HSE06 gives Cs2SrGe4 (#146) a formation energy of -0.3 eV per atom.

HSE06 predicts that BeSiO3 (#40) has a formation energy of -2.8 eV per atom.

r2SCAN+D4 predicts that S2O3Br3 (#1) has a formation energy of -0.6 eV per atom.

r2SCAN predicts that Tl2CdSnS4 (#51) has a formation energy of -0.6 eV per atom.

r2SCAN gives Cs2Au2Bi (#15) a formation energy of -0.4 eV per atom.

r2SCAN+rVV10 predicts that NbNI (#59) has a formation energy of -0.9 eV per atom.

r2SCAN gives La2Au6Sb3 (R-3m) a formation energy of -0.6 eV per atom.

r2SCAN+rVV10 gives HgPtSe3 (#163) a formation energy of -0.3 eV per atom.

r2SCAN+rVV10 predicts that RbIrCl6 (R-3) has a formation energy of -1.1 eV per atom.

r2SCAN predicts that Th3Ni2RuAl3 (#189) has a formation energy of -0.6 eV per atom.

r2SCAN gives NaF (Cmcm) a formation energy of -2.9 eV per atom. As measured, NaF (Fm-3m) has a formation enthalpy of -569 kJ/mol (298 K).

r2SCAN predicts that CrS (#160) has a formation energy of -0.8 eV per atom. Experimentally, CrS (monoclinic, C2/c) has a formation enthalpy of -155.65 kJ/mol (298 K).

r2SCAN+rVV10 predicts that CaPt(OH)6 (#146) has a formation energy of -1.3 eV per atom.

r2SCAN+U predicts that CsVF4 (#123) has a formation energy of -3.2 eV per atom.

r2SCAN+rVV10 gives CaAu2O4 (#88) a formation energy of -1.3 eV per atom.

r2SCAN gives Ni3Bi2S2 (R-3m) a formation energy of -0.3 eV per atom.

r2SCAN+rVV10 gives CuZrTe2Cl6 (P-1) a formation energy of -1.3 eV per atom.

r2SCAN gives ThPd2Sn (#225) (spin-unpolarized) a formation energy of -0.8 eV per atom.

PBE gives Na5LiO3 (#12) a formation energy of -1.3 eV per atom.

r2SCAN gives CsNi(CN)3 (#5) a formation energy of -0.1 eV per atom.

HSE06+D3 gives Ag2TiSe3 (Fmm2) a formation energy of -0.4 eV per atom.

r2SCAN+U+rVV10 predicts that MnAsO4·H2O (C2/c) has a formation energy of -1.5 eV per atom.

r2SCAN+U gives Pb2TaMoO6 (C2/m) a formation energy of -2.2 eV per atom.

r2SCAN predicts that MoSCl (#216) has a formation energy of -1.1 eV per atom.

r2SCAN+U gives Fe3IrF12 (R-3c) a formation energy of -2.4 eV per atom.

r2SCAN+rVV10 predicts that TlZn3GaO6 (#160) has a formation energy of -1.6 eV per atom.

r2SCAN+U gives V(BF4)F (#82) a formation energy of -3.0 eV per atom.

r2SCAN predicts that HgPd2F6 (#146) has a formation energy of -1.4 eV per atom.

r2SCAN gives Y4MgNi2BiF (I4/mcm) a formation energy of -1.1 eV per atom.

HSEsol predicts that ThNH (#194) has a formation energy of -1.3 eV per atom.

r2SCAN gives Sr7S2Br10 (#6) a formation energy of -2.3 eV per atom.

PBE predicts that BaGa2SiSe6 (#1) has a formation energy of -0.9 eV per atom.